DFT results

[r²SCAN+rVV10] H at an interstitial site near the interface between the WSe2 monolayer and its amorphous HfO2 overlayer, 0.4 Å inside 1L WSe2 from interface #2, 1 O neighbours at charge +1, 2 Hf neighbours at charge -1 (remark: one site in one model; one charge is only metastable; the same calculation in HSE06 missed its lab check): Et − EV (+1/0, ML WSe2) = 3.12 eV
[r²SCAN+rVV10] O vacancy near the interface between amorphous Al2O3 and monolayer WSe2, Al2O3 on top, distance to interface 1 = 2.1 Å, in a-Al2O3, Al coordination number 3 (remark: one site in one model; a metastable level in HSE06; the same calculation in HSE06 missed its lab check): Et − EV (+1/0, ML WSe2) = 1.08 eV